First-principles data

At the r2SCAN level, Co4Ni4Pd [I4/mmm] shows a formation energy of 0.0 eV per atom.